First-principles data

ordered Zn<sub>0.75</sub>Cd<sub>0.25</sub>Se in I-42m / r²SCAN+D4 (remark: doubtful: the cell and its end members may not have kept one structure) / energy of mixing from ZnSe and CdSe in the P4/nmm structure 26.93 meV/atom
ZnCdSe2 in P-4m2 / PBE+D3(BJ) (remark: doubtful: the cell and its end members may not have kept one structure) / energy of mixing from ZnSe and CdSe in the P4/nmm structure 58.41 meV/atom